Li4F3 (P4/mmm) was studied in r²SCAN, where its Wulff area ratio A_{hkl}/A_total for the dominant form equals 63 %, its degree of flatness of the equilibrium particle shape equals 1.47, its Wulff shape elongation equals 1 and its sphericity of the equilibrium crystal shape equals 0.838.

TaNb2W2 (I4/mmm) was studied in r²SCAN (remark: 44% if the elements aren't told apart), where its Wulff area ratio A_{hkl}/A_total for the dominant form equals 26 %.

Within PBEsol, NpCe3O8 (R-3m) is found to have a Wulff area ratio A_{hkl}/A_total for the dominant form of 75 %, a degree of flatness of the equilibrium particle shape of 1 and a sphericity of the equilibrium crystal shape of 0.86.

Within r²SCAN, BiMoO4 (P-1) is found to have a Wulff area ratio A_{hkl}/A_total for the dominant form of 28 %.

double perovskite RhMgLa2O6 was studied in r²SCAN (remark: 55% if the elements aren't told apart), where its Wulff area ratio A_{hkl}/A_total for the dominant form equals 28 %.

Bi5Ca8Te (I-4) was studied in r²SCAN+rVV10 (remark: 35% if the elements aren't told apart), where its Wulff area ratio A_{hkl}/A_total for the dominant form equals 15 %.

Within r²SCAN+rVV10, Bi2La3Te (Immm) (remark: 98% if the elements aren't told apart) is found to have a Wulff area ratio A_{hkl}/A_total for the dominant form of 65 %.

AlMoZr (Amm2) was studied in r²SCAN (remark: 38% if the elements aren't told apart), where its Wulff area ratio A_{hkl}/A_total for the dominant form equals 24.7 %.

Within r²SCAN+rVV10, AlWGe (P3_212) (remark: 49% if the elements aren't told apart) is found to have a Wulff area ratio A_{hkl}/A_total for the dominant form of 26 %.

Within r²SCAN+rVV10, Ce3CaSe4 (C2/m) (remark: 100% if the elements aren't told apart) is found to have a Wulff area ratio A_{hkl}/A_total for the dominant form of 66 %.

Zn2CdTe3 (Cc) was studied in r²SCAN+rVV10, where its Wulff area ratio A_{hkl}/A_total for the dominant form equals 33 % and its sphericity of the equilibrium crystal shape equals 0.90.

InHgCuTe3 (Cm) was studied in r²SCAN+rVV10 (remark: 47% if the elements aren't told apart), where its Wulff area ratio A_{hkl}/A_total for the dominant form equals 26 %.

Within r²SCAN, ZrHfC (Imma) (remark: 70% if the elements aren't told apart) is found to have a Wulff area ratio A_{hkl}/A_total for the dominant form of 47 %.

Within r²SCAN, UCoNi (Imma) (remark: 68% if the elements aren't told apart) is found to have a Wulff area ratio A_{hkl}/A_total for the dominant form of 28 %.